Computed values

RPBE at r2SCAN's lattice gives a Si–Ge defect pair (SiN–GeSi) in beta-Si3N4 (charge +2, Cs symmetry) an average Si–N bond length over 3 bonds to the defect Si of 1.708 Å.